Crystal	Symmetry	Functional	Result
Sc2Rh2Zn	Immm	DFT (r2SCAN)	⟨q_Bader⟩(Sc) 1.58 e; ⟨q_Bader⟩(Rh) -1.54 e; ⟨q_Bader⟩(Zn) -0.08 e
Ba2NiPtN	#123	DFT (r2SCAN)	⟨q_Bader⟩(Ba) 1.28 e; ⟨q_Bader⟩(Ni) 0.16 e; ⟨q_Bader⟩(Pt) -1.32 e; ⟨q_Bader⟩(N) -1.40 e
Sr4As2O	#11	r2SCAN+rVV10	⟨q_Bader⟩(Sr) 1.40 e; ⟨q_Bader⟩(As) -2.06 e; ⟨q_Bader⟩(O) -1.49 e
Pd3Bi	P63/mmc	DFT (r2SCAN)	⟨q_Bader⟩(Pd) -0.21 e; ⟨q_Bader⟩(Bi) 0.63 e
Ba3GdTiS6	#167	r2SCAN+rVV10	⟨q_Bader⟩(Ba) 1.48 e; ⟨q_Bader⟩(Gd) 1.85 e; ⟨q_Bader⟩(Ti) 1.73 e; ⟨q_Bader⟩(S) -1.34 e
Rb2Sr(CO3)2	#166	DFT (r2SCAN)	⟨q_Bader⟩(Rb) 0.87 e; ⟨q_Bader⟩(Sr) 1.69 e; ⟨q_Bader⟩(C) 2.35 e; ⟨q_Bader⟩(O) -1.35 e
ScCrFe	C2/m	DFT (r2SCAN)	⟨q_Bader⟩(Sc) 1.42 e; ⟨q_Bader⟩(Cr) -0.39 e; ⟨q_Bader⟩(Fe) -1.02 e
Ga8O5(BO4)(BO3)3	#8	DFT (r2SCAN)	⟨q_Bader⟩(Ga) 2.03 e; ⟨q_Bader⟩(B) 2.43 e; ⟨q_Bader⟩(O) -1.44 e